| compound | symmetry | case | theory | remark | result |
|---|---|---|---|---|---|
| Hf2SnS5Se | P3m1 | - | LDA | - | electron effective mass 0.47 m_e |
| C<sub>5</sub>H<sub>6</sub>N<sub>2</sub>O<sub>4</sub> | P-1, triclinic | at 6 GPa | HSE06+D3 | - | a-axis lattice constant 3.262 Å; cell length b 9.413 Å; c 9.573 Å; density 2.015 g cm⁻³; mean NN distance 1.102 Å; shortest C–X distance (X in the first shell) 1.069 Å |
| Rb2PbTe2 | Ibam | +1.5% biaxial strain in the (001) plane | r²SCAN | - | calculated lowest direct band-gap energy E<sub>dir</sub> 1.853 eV |
| LaAuOS | Cmme, orthorhombic | - | LDA+U+SOC | - | electron effective mass 0.27 m_e |
| IrPtRh<sub>4</sub>Ni<sub>2</sub>Al<sub>8</sub> | Imm2, orthorhombic | -1.5% uniaxial strain parallel to [001] | PBEsol | - | electronic DOS in a window of about ±0.4 eV centered on the Fermi energy 0.475 states/eV per atom; E<sub>strained</sub> − E<sub>unstrained</sub> 2.179 meV atom⁻¹; uniaxial tensile stress (negative in compression) -3.398 GPa |
| Ti<sub>4</sub>FeCo<sub>3</sub> | P4/mmm, tetragonal | - | BEEF-vdW | - | electronic DOS in a window of about ±0.4 eV centered on the Fermi energy 0.943 states/eV per atom; spin polarization near the Fermi level 23.68 %; largest on-site spin moment 0.934 μB |
| Ag<sub>3</sub>CuF<sub>8</sub> | R-3m, rhombohedral | - | PET-MAD-S 1.6 (machine-learned potential) | - | elastic constant C<sub>44</sub> 25.58 GPa; VRH Poisson's ratio 0.364; longitudinal sound velocity v<sub>l</sub> (polycrystalline) 4.841 km s⁻¹; shear sound speed (polycrystalline) 2.239 km s⁻¹; Debye temperature from elastic constants 322.4 K |
| TiN | F-43m | - | MS2 | doubtful: it includes the strain energy of another functional's geometry | total energy with respect to the WC structure type 26.23 meV atom⁻¹ |
| Zn<sub>4</sub>Be<sub>3</sub>S<sub>6</sub>Se | R3m, rhombohedral | - | r²SCAN | - | calculated electronic band gap 3.3 eV |
| Cd<sub>2</sub>GaBiO<sub>6</sub> | R3, rhombohedral | - | r²SCAN | without LO-TO splitting | maximum zone-center phonon frequency (no LO-TO splitting) 639 cm-1 |
| Au5Ag | P-62m | - | PBEsol | - | a-axis lattice constant 4.952 Å; c 4.784 Å; density 17.86 g cm⁻³; mean NN distance 2.858 Å |
| Li<sub>4</sub>YSc<sub>3</sub>Te<sub>8</sub> | C2/m, monoclinic | - | PET-OMat-S (machine-learned potential) | - | ΔH<sub>f</sub> -1.2 eV per atom |
| ZrTa3Pt2Ge4 | P1 | - | r²SCAN | - | electronic DOS in a window of about ±0.4 eV centered on the Fermi energy 0.349 states/eV per atom |
| ZnSnS<sub>3</sub> | R-3, rhombohedral | - | MACE-MPA-0 (machine-learned potential) | - | V/N 23 Å^3/atom |
| Mg<sub>2</sub>CdHg<sub>2</sub>Te<sub>5</sub> | C222, orthorhombic | - | r²SCAN | - | ΔH<sub>f</sub> -0.6 eV per atom |
| Ba3ZrTi2O9 | Amm2 | +1% biaxial strain in the (001) plane, other dimensions held | Hartree-Fock | - | calculated lowest direct band-gap energy E<sub>dir</sub> 12.45 eV |
| Ir<sub>2</sub>Cu<sub>3</sub>Al<sub>3</sub> | P3m1, trigonal | - | r²SCAN | - | ΔH<sub>f</sub> -0.4 eV per atom |
| HfSnS4 | P-3m1 | - | TASK | doubtful | hole effective mass (harmonic mean over directions) 2.363 m_e |
| Cu<sub>2</sub>MnSiSSe<sub>3</sub> | Cm, monoclinic | - | PET-OMat-S (machine-learned potential) | - | G<sub>VRH</sub> 26.46 GPa; E<sub>Hill</sub> 70.03 GPa; VRH Poisson's ratio 0.323; longitudinal sound velocity v<sub>l</sub> (polycrystalline) 4.638 km s⁻¹; shear sound speed (polycrystalline) 2.369 km s⁻¹; Debye temperature from elastic constants 286.0 K |
| Si<sub>2</sub>PN<sub>3</sub> | P2<sub>1</sub>, monoclinic | - | M11-L | - | electron effective mass 0.60 m_e |
| LiAgAl<sub>2</sub>Sn<sub>2</sub>Se<sub>8</sub> | Imm2, orthorhombic | +1% uniaxial strain parallel to [001] | GW (G0W0 from PBEsol) | - | calculated electronic band gap 0.6 eV |
| HfZrV<sub>2</sub>Se<sub>8</sub> | P2/m, monoclinic | at 3 GPa | rev-vdW-DF2 | - | magnetic moment per atom 0.2 μ_B/atom |
| Ti<sub>2</sub>Co<sub>2</sub>SiGe | Pm, monoclinic | Pm-ordered, unlike-pair fraction 42% | HSE12s | - | electronic DOS in a window of about ±0.4 eV centered on the Fermi energy 0.474 states/eV per atom |
| Zr<sub>4</sub>VC<sub>4</sub> | I4/m, tetragonal | - | r²SCAN | - | shear sound speed (polycrystalline) 4.662 km s⁻¹; Debye temperature from elastic constants 641.4 K |